Simulation summary

We ran r2SCAN meta-GGA on intermetallic Zr2Ni3Pd6Sn (space group P63/mmc, hexagonal) and found that its total magnetic moment per atom is 0.0 μB per atom.

When sodium hafnium nitride (NaHf3N4) (space group P63mc, hexagonal) is calculated with r2SCAN meta-GGA, the total magnetic moment per atom is 0.0 μB per atom.

We ran r2SCAN meta-GGA on a (102) slab of strontium palladium arsenide (SrPd2As2) (space group P4/mmm, tetragonal) and found that its surface energy σ is 0.7 J/m^2.

When a (20-21) slab of titanium phosphide (Ti2P3) (space group P63/mmc, hexagonal) is calculated with r2SCAN meta-GGA, the surface energy σ is 1.2 J/m^2.

We ran r2SCAN meta-GGA on magnesium hafnium titanium nitride (MgHf2TiN4) (space group P-6m2, hexagonal) and found that its density is 9.21 g/cm3, its energy above the convex hull of competing phases is 153 meV atom⁻¹, its energy of cohesion is 6.45 eV/atom and its N(EF) is 0.20 per eV per atom.

We ran r2SCAN meta-GGA on intermetallic CoPdPt2 (space group P4/mmm, tetragonal) and found that its total magnetic moment per atom is 0.8 μB per atom.

When CsK3SeS (space group R-3m, rhombohedral) is calculated with HSE06 hybrid DFT, the total magnetic moment per atom is 0.0 μB per atom.

As measured, LiSrAlF6 (P-31c) has an optical gap of 10.4 eV (optical absorption edge). When colquiriite-type LiSrAlF6 is calculated with HSE06 hybrid DFT, the computed electronic band gap is 9.8 eV.